Computed values

Formula & Symmetry & Case & Theory & Remark & Result \\
\hline
one Co atom on free-standing graphene with a six-atom hole (one ring) whose 6 rim atoms are replaced by O & - & - & HSE06+rVV10 on r2SCAN+rVV10 geometries & not checked against measurements; assumes that the spin changes freely & barrier to pass through the sheet from where it lands 1.41 eV \\
the 180° domain wall on (21-30) in wurtzite InN & - & an IDB* with a kink every 2½ cells, whose step moves those kinks, at +2% biaxial strain across the polar axis & HSE06 on r2SCAN+rVV10 geometries & not checked against measurements & wall energy 204 mJ/m²; barrier for the whole wall to move one step 109.9 mJ/m² \\
bare W(110) surface & - & reaction AlMe2(OiPr) → AlC4H10O* + CH3* (AlMe2(OiPr) = isopropoxodimethylaluminium) at a full inhibitor layer of (dimethylamino)trimethylsilane (bound by SiMe3(NMe2) → SiC5H14N* + ½ H2; 2.0 per nm²), in-plane cell area 1.48 nm², pressure of the gas 10 Pa & transition-state theory on rev-vdW-DF2//r2SCAN+rVV10 & not checked against measurements; from a constrained structure, not a true saddle; the top may be a constrained point on the way into the layer; with estimated vibrations & log10 of the rate constant of the reaction from the adsorbed state in s⁻¹ (250 °C) 1.5 \\
breaking of the Si-N bond in a cluster model of SiCN, Si(NH$_2$)$_3$-NHSi(CH$_3$)$_3$, on reaction with H$_3$PO$_4$ in the aqueous phase & - & associative pathway, 3 additional explicit waters, etchant concentration 1 mol/L & ωB97M-V/C-PCM//B3LYP-D4 & this method missed its lab check & Gibbs energy of the reactant complex relative to the separated reactants (25 °C) -10.4 kJ/mol; Gibbs energy of the first transition state relative to the separated reactants (Si-O forms, 25 °C) 22.2 kJ/mol; Gibbs energy of the first intermediate relative to the separated reactants (adduct, 25 °C) 3.3 kJ/mol; Gibbs energy of the second intermediate relative to the separated reactants (adduct, 25 °C) -23.7 kJ/mol; Gibbs energy of the third intermediate relative to the separated reactants (adduct, 25 °C) -34.1 kJ/mol; Gibbs energy of the fourth transition state relative to the separated reactants (H transfer, 25 °C) -27.2 kJ/mol \\
4H-SiC:Sn (P63mc, [Sn] = 1.3×10²¹ cm⁻³, 2.78% of Si sites) & - & neutral impurity under periodic boundary conditions, hexagonal-layer site surrounded by 4 C, site-symmetry group 3m, cell held at the undoped r2SCAN lattice, without spin-orbit coupling & HSE06 on r2SCAN geometries & not checked against measurements; another form is close in energy, and other methods may prefer it & dopant scattering potential for electrons (rms matrix element times cell volume, between states 0.79 Å⁻¹ apart and 0.40 eV from the band edge) 9 eV Å³ \\
gaseous SiMe2F2 & - & - & PBE0-D3(BJ) & - & Si-C distance (centre to ligand) 1.844 Å; Si-F distance (centre to ligand) 1.597 Å; intrinsic atomic orbital charge on the central Si 1.73 e; Bader charge on the central Si 3.10 e \\
α-silicon nitride & - & As interstitial & r2SCAN with HSE06 band edges & a lower state may be missing; an unsure finite-size correction; the host's gap may be too narrow & transition level above valence band (+3/+2) 0.84 eV; transition level below conduction band (+3/+2) 5.29 eV \\
fragmentation of gaseous SiOClBr⁺ to SiOBr⁺ and a neutral Cl atom & - & - & ωB97M-V//ωB97X-D3(BJ) & not checked against measurements & dissociation energy at 0 K 2.87 eV \\
beta-gallium(III) oxide & - & substitutional Li impurity at the Ga site, Ga sublattice position coordinated by 4 O atoms, mean separation 1.84 Å, total spin magnetization 1 μB (charge state -1), 0 μB (charge state -2), metastable state of the -2 defect & HISS & such values missed their lab check & relaxation energy (charge -1, from the geometry of charge -2) 1.47 eV; Huang Rhys factor (charge -1, from the geometry of charge -2) 35; effective phonon energy (charge -1, along the -1/-2 configuration coordinate) 38 meV; relaxation energy (charge -2, from the geometry of charge -1) 1.54 eV; Huang Rhys factor (charge -2, from the geometry of charge -1) 33; effective phonon energy (charge -2, along the -1/-2 configuration coordinate) 42 meV \\
aluminum (Al) & #225 & Sb_Al at the (111) CTB & RPBE on rescaled r2SCAN geometries (VASP) & not checked against measurements & segregation energy (on the site nearest the fault plane, negative if bound) -0.103 eV \\
interstitial O in a W(110)/m-HfO$_2$(010)/W(110) stack & - & in monoclinic HfO$_2$, 10.2 Å from the outermost electrode plane at interface 2, 9.4×10¹³ cm⁻² & HSE06 & one site in one model & charge state at the electrode's Fermi level -2 e; number of Bader electrons that the electrode gains from the defect -0.57; length of the O atom's shortest bond, to Hf 2.04 Å; Bader charge of the O atom -1.34 e \\
Cp adsorbed on Al/Ni-terminated NiAl(110) precovered with 12.2 Al per nm² & - & lateral cell area: 1.64 nm² & rev-vdW-DF2 & this method missed its lab check on clean surfaces & formation energy (against CH4(g) and H2(g)) 5.03 eV \\
gaseous InFBr2 & - & name: dibromofluoroindium & ωB97X-D3(BJ) & - & In-F distance 1.932 Å; In-Br distance (center to ligand) 2.408 Å; Br-In-Br angle 126 degrees; Br-In-F angle 117 degrees \\
amorphous oxide of Ga and Zn in the atomic ratio 2:1 & - & Ga atom (neighbours O at 1.82, 1.86 and 1.86 Å; H at 1.68 Å; nearest metal Zn at 2.91 Å; 1.68 Å from the defect) at an O vacancy holding one H (charge -1; as H on metal; the missing O was bonded to 3 Ga; nearest metals Ga at 1.9 Å, Ga at 1.9 Å, Ga at 2.3 Å, Zn at 3.2 Å and Ga at 3.3 Å) & r2SCAN & not checked against measurements; a learned potential made the glass; metals trap two of the electrons, and in HSE06 such forms are almost never as stable as charge +1; without the cell's charged background, about 0.2 eV higher per unit of positive charge; with the core hole its sign may differ & initial-state Ga 1s binding-energy shift (relative to its element's mean in the defect-free film) 0.13 eV; initial-state Ga 1s binding-energy shift (relative to the same atom without the defect) 0.33 eV \\
fluorinated α-Al2O3(0001), with 15.3 bridging F per nm² & - & etch step *AlF3 + HCl(g) → *AlF3-Cl + H (on 1 O) (HCl splitting its H-Cl bond), A = 1.37 nm² per surface cell & r2SCAN+rVV10 & not checked against measurements; a lower path may exist; a surface atom is also pulled from its site & activation barrier (from the adsorbed state) 4.48 eV; transition-state energy (relative to the separated reactants) 4.32 eV; overall barrier (largest rise from any state to a later one) 4.48 eV \\
reaction AlH2(acac)* → AlH(acac)* + H* on Al-terminated RuAl(100) & - & acac: acetylacetonate & optB88-vdW//rev-vdW-DF2 & the same calculation in rev-vdW-DF2 missed its lab check & activation barrier from the adsorbed reactant 0.58 eV; energy of the transition state relative to the gas-phase reactant -2.42 eV \\
the gas-phase silylation RuCl2(CO)3 + SiH4 → Ru(SiH3)Cl(CO)3 + HCl & - & - & ωB97X-D3(BJ) & - & reaction entropy at 298 K and 1 bar 5.8 J/(mol K); zero-point contribution to the reaction enthalpy -1.2 kJ/mol \\
dissociation of adsorbed MoO$_2$I$_2$ into adsorbed MoOI$_2$ and O on Mo(111) & - & - & harmonic transition-state theory on rev-vdW-DF2 & this method missed its lab check on barriers; it probably has a faster way to split & log10 of the reaction probability per collision from the gas (300 °C) 0.0 \\
unsupported (100) nanosheet of 4 cation layers taken from cubic rock-salt MgO (Fm-3m) & - & clean surface & r2SCAN+rVV10 & not checked against measurements & mean bond length of O bound to 5 cations (at the surface) 2.10 Å; mean Bader charge of O bound to 5 cations (at the surface) -1.68 e \\
α-quartz SiO$_2$(0001) surface with 9.7 geminal OH groups per nm² & - & etch step (*O)Si(OH)3 + H2O(g) → *OH + Si(OH)4(g) (H2O breaking the last Si-O back bond; once the site has reacted with 1 H2O), 1.44 nm² slab model & HSE06-D3(BJ)//r2SCAN+rVV10 & not checked against measurements & adsorption energy before reaction (negative if bound) -0.65 eV; reaction energy (from the separated reactants to the separated products) 1.11 eV; reaction energy (from the separated reactants to the separated products, at the best site found) 0.84 eV; reaction energy (from the separated reactants to the adsorbed products, before desorption) -0.31 eV \\
monoclinic zirconium dioxide & - & substitutional S impurity at the O site, O site, CN = 3 (Zr), d$_{avg}$ = 2.09 Å, M = 1 μB (q = +1), 0 μB (q = 0) & DD-r2SCAN & it has rearranged away from the named sites; one charge is never the lowest (negative U) & transition level above valence band (+1/0) 1.94 eV; transition level below conduction band (+1/0) 4.07 eV \\
m-Hf$_{0.5}$Zr$_{0.5}$O$_2$ (space group P21/c) with substitutional Y at 6.25% and Ce at 3.12% of cation sites plus charge-compensating vacancies at 1.56% of O sites & - & zero pressure, one Zr$_{15}$Hf$_{14}$Y$_2$CeO$_{63}$ SQS & HSE06 & not checked against measurements & shortest edge of the pseudocubic cell 5.182 Å; middle edge of the pseudocubic cell 5.201 Å; longest edge of the pseudocubic cell 5.347 Å \\
gaseous Se(NH2) & - & name: amidoselenium & binary-encounter-Bethe (BEB) theory on Hartree-Fock orbitals with an ωB97M-V threshold & not checked against measurements; its ionization threshold is unsure & electron-impact ionization rate coefficient (Maxwellian electrons, kT = 2 eV) 4.3e-16 m³/s; electron-impact ionization rate coefficient (Maxwellian electrons, kT = 3 eV) 2.7e-15 m³/s; electron-impact ionization rate coefficient (Maxwellian electrons, kT = 5 eV) 1.4e-14 m³/s; electron-impact ionization rate coefficient (Maxwellian electrons, kT = 10 eV) 5.9e-14 m³/s \\
gas-phase ligand-exchange reaction NbCl$_5$ + AlH(CH$_3$)$_2$ → NbHCl$_4$ + Al(CH$_3$)$_2$Cl & - & - & PBE0-D3(BJ)//ωB97X-D3(BJ) & not checked against measurements & transition-state enthalpy at 298 K (relative to the separated reactants, singlet path, step 2 of 2) -118.1 kJ/mol \\